DFT results

formula & symmetry & case & functional & remark & result \\
\hline
Y-Cu-Au compound Y$_{2}$CuAu & Fm$\bar{3}$m & - & LDA & - & density of electronic states g(E) within roughly 0.4 eV on either side of the Fermi level 0.713 states/eV per atom \\
SnGeSb$_{4}$Se$_{4}$Te$_{4}$ & Cm & 2D slab, 2-layer stack & rVV10 & - & average distance from each atom to its closest neighbor 2.891 angstrom; thickness t measured between outermost atomic centres 24.78 angstrom; mean spacing of neighbouring layers 13.72 angstrom \\
barium manganese cobalt arsenide BaMnCoAs$_{2}$ & I$\bar{4}$m2 & - & SevenNet-l3i5 (machine-learned potential) & without LO-TO splitting & ω$_{max}$(Γ) 231 cm-1 \\
ordered WSe$_{1.5}$Te$_{0.5}$ & P$\bar{3}$m1 & neutral $\mathrm{V_{Te}}$ defect, pure-element reservoirs, 36-atom supercell & rVV10 & - & formation energy 1.82 eV \\
silver indium bismuth oxide Ag$_{3}$In$_{2}$BiO$_{6}$ & C2/m & - & MACE-MPA-0 (machine-learned potential) & - & transverse elastic wave velocity in the polycrystal 1.920 km s⁻¹; Debye characteristic temperature from elastic data 253.0 K \\
Ti2RuCu & P4/mmm & (110) surface, 4.3 Å film & r²SCAN & - & density of electronic states g(E) within roughly 0.2 eV on either side of the Fermi level 0.903 states/eV per atom \\
Cs$_{6}$OBrCl$_{3}$ & R$\bar{3}$c & - & r²SCAN & - & average electron effective mass 0.41 m_0 \\
MgGeSi$_{2}$O$_{6}$ & R3 & 2D slab, 2-layer stack & MS2 & doubtful & E$_{vac}$ − E$_{VBM}$ 3.09 eV \\
(11$\bar{2}$0)-oriented SnGe$_{2}$Se$_{3}$ surface & P3m1 & 4.0 Å thick layer & GGA-PBE & - & E$_{vac}$ − E$_{VBM}$ 4.78 eV \\
TiMoN & P31m & neutral Mo interstitial, 27-atom cell & GGA-PBE & - & density of electronic states g(E) within roughly 0.4 eV on either side of the Fermi level 0.552 states/eV per atom \\
GeSi$_{2}$ & C2/m & neutral $\mathrm{V_{Si}}$ defect (site 4 of 4), Si-rich environment, 36 atoms per supercell & MACE-MPA-0 (machine-learned potential) & - & formation energy 2.64 eV \\
Mg$_{3}$ZnS$_{2}$Se$_{2}$ & Fmm2 & - & GGA-PBEsol & - & mean nearest-neighbour (NN) distance of magnesium for a coordination number of 4 2.505 angstrom \\
sodium scandium oxide NaScO$_{2}$ & R$\bar{3}$m & $\mathrm{Pb_{Na}}$ defect, 1-in-7 doping, with +4.5% equibiaxial strain parallel to (0001) & GGA-PBE & doubtful: it includes the strain energy of another functional's geometry & substitutional energy 4.14 eV \\
In2AlN3 & Cm & neutral N vacancy (site 4 of 6), 24-atom cell & r²SCAN+D4 & doubtful & cell spin magnetic moment 0.458 Bohr magnetons; maximum atom-resolved spin moment 0.029 Bohr magnetons \\
BiSbTe$_{3}$ & - & 2D slab, +3% in-plane biaxial strain & HSE & - & calculated largest eigenvalue gap in the neighborhood of the Fermi level 0.864 eV; calculated gap between the highest occupied and lowest unoccupied levels 0.864 eV \\
germanium(IV) selenide & I$\bar{4}$2d & - & PET-OMAD-S (machine-learned potential) & - & volume 26.6 Å³/atom \\